Simulation summary

Crystal  Space group  Case  Theory  Remark  Result
L12 PdCu<sub>3</sub>  -  at 600 K  r2SCAN  -  frequency below which heat is carried (50%) 95 cm-1; frequency below which heat is carried (90%) 170 cm-1
FeCO<sub>3</sub>  C2/c, No. 15  -  r2SCAN+U and HSE06  -  strongest infrared line 1409 cm-1; strongest infrared line's intensity 1629 km/mol; total infrared intensity 4010 km/mol; highest polar longitudinal frequency 1577 cm-1
Cu<sub>2</sub>SiTe<sub>2</sub>Se  Cmc2<sub>1</sub>, No. 36  -  r2SCAN+SOC  The undoped crystal's own electrons and holes change the coefficient by 10 μV/K or more up to 10¹⁹ per cm³ at 600 K and up to 10²⁰ at 900 K, and the second set's often at heavier doping and lower temperature too. Those values, of which some even have their sign reversed, hang on the gap, and on giving electrons and holes the same relaxation time. r2SCAN usually makes a gap too narrow. HSE06 gives these bands a gap of 0.94 eV  undoped conductivity over relaxation time (300 K) 0.00031 ×10¹⁸ per Ω m s; undoped conductivity over relaxation time (600 K) 0.094 ×10¹⁸ per Ω m s; undoped conductivity over relaxation time (900 K) 0.77 ×10¹⁸ per Ω m s
δ′-SrSiO3  P21/c  electrons  r2SCAN+SOC  -  Seebeck coefficient at 900 K (doping 1e+18 per cm³) -532 μV/K; Seebeck coefficient at 900 K (doping 1e+19 per cm³) -336 μV/K; Seebeck coefficient at 900 K (doping 1e+20 per cm³) -154 μV/K
Ga<sub>2</sub>Se<sub>2</sub>S  I4<sub>1</sub>md, No. 109  -  r2SCAN+rVV10  -  mean phonon frequency (Ga) 178 cm-1; mean phonon frequency (Se) 159 cm-1; mean phonon frequency (S) 220 cm-1
NaTmGeO4  Pnma  at 300 K  r2SCAN  -  median free path (heat carriers) 42 nm; median speed (heat carriers) 2.7 km/s; median lifetime (heat carriers) 15 ps
BaCuTe<sub>2</sub>O<sub>7</sub>  Ama2, No. 40  -  HSE06  -  electronic permittivity 4.00; refractive index 2.00; birefringence 0.244; reflectance below the gap 0.111; electronic polarisability 18.5 Å³ per formula unit
AgAl5Se8  P-42m  at 300 K  r2SCAN+rVV10  -  lattice thermal conductivity 2.7 W/(m K); isotopically pure lattice thermal conductivity 2.7 W/(m K); lattice thermal conductivity in 100 nm grains 1.9 W/(m K); lattice thermal diffusivity 1.7 mm²/s; isochoric heat capacity 1.53 MJ/(m³ K); heat capacity weighted anharmonic linewidth percent of frequency 1.7
Pd2Ga3  P-3m1  -  r2SCAN  -  plasma energy (a) 5.9 eV; plasma energy (c) 4.5 eV
MgZn2N2  P-3m1  -  r2SCAN  -  band gap's slope at 300 K -0.47 meV/K; band gap's zero point shift -199 meV; band gap's shift at 300 K -279 meV; band gap's change from 0 to 300 K -80 meV; mean electronic permittivity 7.20
RuSi4P4  P1  holes  r2SCAN+SOC  -  Seebeck coefficient at 900 K (doping 1e+18 per cm³) 760 μV/K; Seebeck coefficient at 900 K (doping 1e+19 per cm³) 562 μV/K; Seebeck coefficient at 900 K (doping 1e+20 per cm³) 367 μV/K; Seebeck coefficient at 900 K (doping 1e+21 per cm³) 189 μV/K
AuScO<sub>3</sub>  Cmmm, No. 65  -  r2SCAN  -  strongest infrared line 411 cm-1; strongest infrared line's intensity 1350 km/mol; total infrared intensity 4642 km/mol; highest polar longitudinal frequency 725 cm-1
LiBaP  P6<sub>3</sub>/mmc, No. 194  -  r2SCAN and r2SCAN+rVV10  -  highest polar longitudinal frequency 398 cm-1
WSe2  P-6m2  at 300 K  r2SCAN+rVV10  -  median speed (heat carriers along the worst direction) 1.3 km/s; median lifetime (heat carriers along the worst direction) 230 ps
TcP<sub>3</sub>  Pnma, No. 62  -  HSE06+SOC  -  undoped Seebeck coefficient (600 K) -118 μV/K; undoped Seebeck coefficient (900 K) -76 μV/K
La<sub>2</sub>BiO<sub>5</sub>  C2, No. 5  -  r2SCAN  -  formation energy -2.70 eV per atom
HoSI  Pmmn, No. 59  at 300 K  r2SCAN+rVV10  -  median free path (heat carriers) 12 nm; median speed (heat carriers) 1.6 km/s; median lifetime (heat carriers) 9.0 ps
La<sub>2</sub>N<sub>2</sub>S  C2/c, No. 15  -  r2SCAN  -  highest polar longitudinal frequency 540 cm-1
Ge<sub>3</sub>TeSe<sub>2</sub>  P2<sub>1</sub>/m, No. 11  -  r2SCAN+SOC  The undoped crystal's own electrons and holes change the coefficient by 10 μV/K or more up to 10¹⁸ per cm³ at 300 K, up to 10¹⁹ at 600 K and up to 10²⁰ at 900 K, and the second set's often at heavier doping and lower temperature too. Those values, of which some even have their sign reversed, hang on the gap, and on giving electrons and holes the same relaxation time. r2SCAN usually makes a gap too narrow. HSE06 gives these bands a gap of 0.42 eV  undoped conductivity over relaxation time (300 K) 0.024 ×10¹⁸ per Ω m s; undoped conductivity over relaxation time (600 K) 0.58 ×10¹⁸ per Ω m s; undoped conductivity over relaxation time (900 K) 2.0 ×10¹⁸ per Ω m s
Cs<sub>2</sub>IrBr<sub>4</sub>Cl<sub>2</sub>  I4/mmm, No. 139  -  r2SCAN+rVV10  -  rms displacement at 298 K (Cl, c) 0.147 Å; rms displacement at 298 K (Cl, perpendicular to c) 0.179 Å
PbS  Cmcm  -  r2SCAN+rVV10 and r2SCAN  -  electron Frohlich coupling 1.27; electron polaron binding 34 meV; hole Frohlich coupling 1.02; hole polaron binding 25 meV; hole polaron mass 0.29 m_e; mean longitudinal polar phonon 25 meV
InAsS<sub>3</sub>  Pnma, No. 62  -  r2SCAN+rVV10  -  rms displacement at 298 K (In, a) 0.118 Å; rms displacement at 298 K (In, b) 0.095 Å; rms displacement at 298 K (In, c) 0.146 Å; rms displacement at 298 K (As, a) 0.130 Å; rms displacement at 298 K (As, b) 0.107 Å; rms displacement at 298 K (As, c) 0.161 Å
Fe<sub>2</sub>InSnO<sub>6</sub>  P1, No. 1  -  r2SCAN+U and HSE06  -  electronic permittivity 4.71; ionic permittivity 9.74; refractive index 2.17; birefringence 0.046; reflectance below the gap 0.136; electronic polarisability 15.2 Å³ per formula unit
θ-TaN  -  at 600 K  r2SCAN  -  median free path (heat carriers) 330 nm; median speed (heat carriers) 2.9 km/s; median lifetime (heat carriers) 76 ps